Computed values

Pt2MoS6 in C2/m was studied in vdW-DF-C09, where its electronic density of states near the Fermi level (within about 0.2 eV) equals 0.383 states/eV per atom, its spin polarization near E_F equals 15.48 % and its max. atomic spin moment m_s equals 1.114 μB.
Within HSE06, ZnSc2GeN4 in I-42m (on the lattice of ZnIn2GeN4) is found to have a theoretical lowest direct band-gap energy E_dir of 3.840 eV.
Within HSEsol, AuCo4Ta in F-43m (spins alternating (001) planes) is found to have an electronic density of states near the Fermi level (within about 0.2 eV) of 0.400 states/eV per atom and a max. atomic spin moment m_s of 1.507 μB.
Within r2SCAN, PbBaAs in P2_1/m is found to have a ρ of 6.809 g cm⁻³, an average nearest-neighbour interatomic distance of 3.056 angstrom, a cell parameter a of 4.646 angstrom, a b lattice parameter of 4.307 angstrom, a lattice constant c of 10.48 angstrom and a conventional unit cell angle β of 102.8 deg.
Sn3S5Te in P3m1 was studied in rev-vdW-DF2, where its mean atomic volume equals 24.4 Å³/atom.
NbBi3O7 in C222_1 (+2.4% biaxial strain in the (010) plane) was studied in HSE06, where its theoretical E_g equals 2.99 eV.
Within MS2, SrCa4MgSe6 in C2/m (remark: doubtful) is found to have an electron band mass of 0.41 m₀.
Zr3CrSe6 in R-3 was studied in PET-OMat-S (machine-learned potential), where its shear modulus (VRH average) equals 41.17 GPa, its aggregate Young's modulus Y (VRH) equals 95.95 GPa, its single-crystal elastic constant C11 equals 105.4 GPa, its single-crystal elastic constant C12 equals 19.95 GPa, its single-crystal elastic constant C13 equals 24.83 GPa and its single-crystal elastic constant C33 equals 81.71 GPa.
Sc3PtNi2 in P4/mmm was studied in PBEsol, where its mean atomic volume equals 15.9 Å³/atom.
Within TM, ZnHg2Cd3Te6 in Cm (remark: doubtful: it includes the strain energy of another functional's geometry) is found to have an E_form of -0.23 eV atom⁻¹.
Within SCAN, Sn2CdPb5Te8 in Cm is found to have a theoretical lowest direct band-gap energy E_dir of 0.818 eV.
Ta4Li3CsS12 in Im-3 was studied in r2SCAN (remark: doubtful), where its harmonic mean of the directional hole effective masses equals 0.167 m₀.
Within PBEsol, Sn2NiCo in P2_1/m is found to have a B_0 of 130 GPa.
ZnHg2Cd3S6 in P3m1 was studied in MACE-MPA-0 (machine-learned potential), where its E_form equals -0.49 eV atom⁻¹.
Mn7Fe in I4/mmm was studied in SevenNet-0 (machine-learned potential) (remark: without LO-TO splitting), where its highest Γ-point phonon frequency equals 272 1/cm.
Within DD-RSH-CAM, Li3SbO4 in C2/m is found to have a theoretical lowest direct band-gap energy E_dir of 6.138 eV.
Within rSCAN, Ta2WSiC4 in P3m1 (remark: doubtful: it includes the strain energy of another functional's geometry) is found to have an E_form of 0.08 eV atom⁻¹.
Within PBEsol, PdErAs2 in P4/nmm (remark: not the ground state) is found to have a mean atomic volume of 18.6 Å³/atom.
Al7NiCu2Ru4 in C2/m was studied in PBEsol, where its electronic density of states near the Fermi level (within about 0.4 eV) equals 0.383 states/eV per atom, its shear modulus (VRH average) equals 82.93 GPa, its aggregate Young's modulus Y (VRH) equals 216.6 GPa, its Voigt-Reuss-Hill Poisson ratio ν_VRH equals 0.306, its polycrystalline longitudinal sound velocity equals 6.427 km/s and its polycrystalline transverse sound velocity equals 3.397 km/s.
C2H8MnN2O4Te2 in P2_1/c (at 8 GPa) was studied in N12, where its theoretical E_g equals 0.82 eV.
ZnSnEu3Te5 in R3m (at 1 GPa) was studied in HSE06, where its max. atomic spin moment m_s equals 6.963 μB.
Ga3Nb2 in Cmcm was studied in optPBE-vdW, where its electronic density of states near the Fermi level (within about 0.2 eV) equals 0.465 states/eV per atom.
Within mBEEF, alpha-CF4 in C2/c is found to have an electron band mass of 0.68 m₀.
CdZrSi2O7 in C2 (-1.5% uniaxial strain along [100]) was studied in PBEsol, where its electron band mass equals 0.53 m₀.